First-principles data

r2SCAN predicts that monoclinic PtPd2Te4 (space group C2/m) has an energy of formation of -0.31 eV per atom. r²SCAN+U predicts that monoclinic CuNa2P4O12 (space group C2/c) has a magnetisation of 0.048 T. HSE06 gives Na2ZrS3 (space group C2/m) a computed band gap of 2.71 eV. r2SCAN predicts that tetragonal Sn4In15Ca (space group P4/mmm) has an energy of formation of -0.03 eV per atom. r2SCAN predicts that Sr3Zn4Ge4 (space group Immm) has an elastic constant (C44) of 37.5 GPa, an elastic constant (C55) of 52.6 GPa and an elastic constant (C66) of 34.5 GPa. r²SCAN+rVV10 gives rhombohedral InLaSe2 (space group R-3m) an electron mass (in the ab plane) of 0.83 m_e and an electron mass (along c) of 1.9 m_e. r²SCAN+rVV10 gives triclinic C14H18Br2N2Pd (space group P-1) a bulk over shear modulus of 2.03, a longitudinal sound speed of 3.07 km/s, a transverse sound speed of 1.68 km/s, a mean sound speed of 1.87 km/s, a Debye temperature of 259 K and a minimum lattice thermal conductivity of 0.77 W/(m K). r2SCAN predicts that orthorhombic AuPt2Y3 (space group Cmmm) has a unscreened plasma energy of free electrons of 6.16 eV, a least unscreened plasma energy over polarisations of 5.68 eV, a lowest plasmon of 11.17 eV, a plasmonic quality −ε1/ε2 at 633 nm of 0.22, a sunlight absorbed by an opaque piece of 38 % and a daylight through a 10 nm film of 48 %. r2SCAN gives orthorhombic Ni3HfSc2 (space group Cmmm) an interband ε2 (0.5 eV) of 39, an interband ε2 (0.75 eV) of 27, an interband ε2 (1 eV) of 22, an interband ε2 (1.25 eV) of 13, an interband ε2 (1.5 eV) of 8.2 and an interband ε2 (2 eV) of 8.0. r2SCAN predicts that tetragonal RhMn4Ti5 (space group P4/mmm) has a mean Bader basin volume (Ti) of 10.1 Å³, a mean Bader basin volume (Mn) of 16.8 Å³ and a mean Bader basin volume (Rh) of 19.8 Å³. r²SCAN+rVV10 gives hexagonal Bi2SnCa2 (space group P63/mmc) a computed band gap of 0.00 eV. r2SCAN gives tetragonal Rh2HfEu (space group P4/mmm) a site moments (Eu) of 6.80 μB and a site moments (Rh) of -0.11 μB.